{"formula": "amorphous InGaZnO4 (cooled at 3 K/ps)", "case": "O atom (bonded to 2 Ga and 2 Zn at 1.89 to 2.13 Å), defect-free, quenched sample 3", "xc": "r2SCAN with semicore states", "remark": "such values missed their lab check; a learned potential made the glass", "¹⁷O quadrupole coupling constant (C_Q) [MHz]": 2.47}